## Rb₂AgLaCl₆ in Fm-3m, no. 225, -1.5% (110) biaxial strain
GGA-PBEsol results
volume: 31 Å³/atom

## Zn4SSe3 in Pc
HSE results
energy relative to the Pmn21 order: 1.758 meV/atom